Simulation summary

the gas-phase ligand exchange Mo((CH3)3CN)2Cl2 + Si2H6 → MoH((CH3)3CN)2Cl + SiH3SiH2Cl by ωB97X-D3(BJ) => entropy of activation at 298 K with respect to the free reactants (singlet channel, 1 bar standard state) -179.4 J/(mol K), zero-point energy correction to the activation enthalpy from separated reactants (singlet pathway) 6.2 kJ/mol
4H-SiC (No. 186), magnesium at the silicon position next to a native carbon interstitial (Mg_Si–C_i), cubic-like Si lattice site (k), N↑ − N↓ = 0 at charge +2 and 1 at charge +1 (moments in μB), local-minimum but not lowest-energy structure at charge +1 by HISS (remark: the same atoms are lower as another defect; this method missed its lab check) => ε(+2/+1) − Ev 1.23 eV, Ec − ε(+2/+1) 2.45 eV
amorphous indium gallium zinc oxide with an atomic ratio of In:Ga:Zn = 1:3:6, O atom (neighbours Ga at 1.84 Å (which has 4 O), Zn at 1.84 Å (3 O), Ga at 1.87 Å (4 O); 3.2 Å from the defect) at an O vacancy (charge +2; the missing O was bonded to 2 Ga and 1 Zn; nearest metals Ga at 1.8 Å, Zn at 1.9 Å, Ga at 2.7 Å, In at 3.1 Å and Zn at 3.1 Å) by r2SCAN with half a core hole (remark: such values missed their lab check; a learned potential made the glass) => shift in the O K-edge absorption threshold with respect to the same atom without the defect -0.17 eV, O K-edge XAS centroid shift vs. the same atom in the defect-free structure 0.12 eV
unmodified copper (111), ordered monolayer of the alcohol C10H5F17O (R-OH → RO* + ½ H2, R = 1H,1H,2H,2H-perfluorodecyl) by rev-vdW-DF2 (remark: not checked against measurements; a small difference, which magnifies errors) => ΔE per added molecule (2.60 → 3.04 molecules/nm², ΔE < 0 favorable) -1.5 eV, ΔE per added molecule (3.04 → 3.64 molecules/nm², ΔE < 0 favorable) -0.6 eV
rhombohedral LaAlO3 (No. 167), boron at the lanthanum position (B_La) by DD-RSH-CAM => lowest stable charge state -2 e
amorphous Al2O3 with 7.2 OH per nm², C atom (in a molecule with no bond to the surface; bonded to H, 2 C and Ru; C-C 1.42 to 1.43 Å, C-Ru 2.19 Å; one of 2 alike) of intact adsorbed tricarbonyl(1,3-cyclohexadiene)ruthenium, coverage 0.90 per nm² by HSE06 ΔSCF on r2SCAN+rVV10 geometries (remark: not checked against measurements; one small patch, and a learned potential made the glass; the surface is metastable, as it has a lower form) => core-level C 1s binding-energy shift (relative to C bonded to H, 2 C and Ru in gaseous Ru(chd)(CO)3, C-C 1.41 to 1.43 Å, C-Ru 2.19 Å) -0.21 eV
BAs (space group F-43m) doped with 5.7×10²⁰ cm⁻³ Mg occupying 1.56% of the B sublattice, non-SOC calculation, ordered array of neutral impurities, host at its undoped r2SCAN lattice constants by LAK on r2SCAN geometries (remark: not checked against measurements) => ΔEV on doping (host-core aligned) 0.199 eV, Bloch spectral weight of the VB edge 76 %, projection of the VBM state onto Mg 1.9 %, EC(doped) − EC(undoped) with the host cores aligned 0.035 eV, Bloch character retained by the conduction band edge 97 %, CBM weight on Mg 0.3 %
isolated H2 molecule on an unsupported 1H-MoS2 monolayer containing a one-ring hole (three Mo columns and three S columns removed), in the van der Waals well by r2SCAN+rVV10 (remark: the molecule can also react with the sheet) => maximum displacement of the membrane atoms 0.01 Å, magnetic moment from the integrated net spin density 0.00 μB, magnitude of the largest atomic moment opposing the main one, in its PAW sphere 0.32 μB, largest site-projected magnetic moment, absolute value within its PAW sphere 0.39 μB
amorphous In-Zn oxide (In:Zn = 5:1), H atom (of a hydroxyl; nearest O at 1.005 and 1.56 Å; its O has Zn at 1.91 Å (which has 5 O), In at 2.10 Å (5 O)) at interstitial H (charge -1; as a hydroxyl; nearest metals Zn at 2.3 Å, Zn at 2.6 Å, In at 2.7 Å, In at 2.7 Å and In at 3.0 Å) by LAK on r2SCAN geometries (remark: such values missed their lab check, which had only other elements; a learned potential made the glass; it may ionize in a larger cell; metals trap two of the electrons, and in HSE06 such forms are almost never as stable as charge +1; includes a lasting rearrangement of the glass) => ²H quadrupolar coupling constant (C_Q) 0.171 MHz, asymmetry ηQ of the quadrupole coupling tensor 0.12
reaction Mo(C6H6)2* + O* → Mo(cyclo[CCHCHCHCHCH])(C6H6)* + OH* on Mo(111) by harmonic transition-state theory on r2SCAN+rVV10//rev-vdW-DF2 (remark: the same calculation in rev-vdW-DF2 missed its lab check on barriers) => log10 of the forward rate coefficient in s⁻¹ per surface site at 200 °C, for unit coverages of the reactants 4.7, log10 of the forward rate coefficient in s⁻¹ per surface site at 300 °C, for unit coverages of the reactants 6.1, log10 of the forward rate coefficient in s⁻¹ per surface site at 400 °C, for unit coverages of the reactants 7.1
SiO2 on the (110) surface of Si0.75Ge0.25 constrained in plane to the silicon lattice, O atom (bonded to 1 P at 1.59 Å and 1 Si at 1.60 Å with an angle of 159°; bonded to the added P; 3.9 Å into the amorphous SiO2 from the interface) at a Si dangling bond (backed by three O) with P in place of the Si (charge 0; 4.3 Å into the amorphous SiO2 from the interface) in a stack by r2SCAN ΔSCF on HSE06 geometries (remark: atoms' shifts narrowly missed their lab check; one small model of the interface) => ΔBE (O 1s, same atom, with defect minus without) 0.01 eV
amorphous indium zinc oxide with an atomic In:Zn ratio of 1:5, Zn atom (bonded to 5 O; to 4 O without the defect; 3.72 Å from the defect) at an O vacancy holding one H (charge -1; as H on metal; the missing O was bonded to 2 In and 2 Zn; nearest metals Zn at 1.8 Å, In at 2.3 Å, In at 2.4 Å, Zn at 2.7 Å and Zn at 3.6 Å) by LAK on r2SCAN geometries (remark: such values missed their lab check; a learned potential made the glass; it may ionize in a larger cell; metals trap two of the electrons, and in HSE06 such forms are almost never as stable as charge +1) => ⁶⁷Zn quadrupole coupling constant (C_Q) 10.8 MHz
monoclinic ZrO2 (No. 14), magnesium at the zirconium position next to niobium at the zirconium position (Mg_Zr–Nb_Zr), lowest-energy configuration for each charge state by HSE06 hybrid DFT (remark: the pair may not be bound; the supercell may bias an open shell's anisotropy; not checked against measurements) => algebraically smallest eigenvalue of Pij, the elastic dipole tensor, in the -3 charge state with EF at the valence-band edge (positive if the crystal expands) -3.7 eV, intermediate principal component of the defect elastic dipole in charge state -3, Fermi energy at the valence-band maximum, positive for a defect that expands the host -0.8 eV, highest elastic dipole principal value for the defect with charge -3, Fermi level at the top of the valence band (expansion positive) 10.7 eV
CoSi(100) slab with one Zr atom substituted at the Si site 0.6 Å below its Co/Si-terminated surface by rev-vdW-DF2 (remark: this method missed its lab check on pure metals; the clean slab may be magnetic) => formation energy of substitutional Zr on the Si site (referenced to the elemental solids) 0.25 eV
vacant O site near the interface of the Hf0.5Zr0.5O2/SiO2 stack on the (001) face of Si, 3.6 Å into the amorphous Hf0.5Zr0.5O2 from interface 2, the first interface of SiO2 with Hf0.5Zr0.5O2, at a site bonded to 1 Hf + 3 Zr by r2SCAN meta-GGA (remark: one site in one model; one charge is only metastable; the glass itself may hold the carrier; the defect moves or rebonds away from this site; a nearby site is lower; a lower state of another sort isn't counted; not converged with the cell's size; a lower structure may be missing; the same calculation in HSE06 missed its lab check) => E(+2/+1) − EV, with EV of Si 1.25 eV
C (Fd-3m), N on C's site next to a vacancy of C, charge -1, C3v symmetry, atom: the defect's N, with 3 C as neighbours by HSE06 at r2SCAN's lattice => Einstein frequency along the stiffest axis (all other atoms fixed) 962 1/cm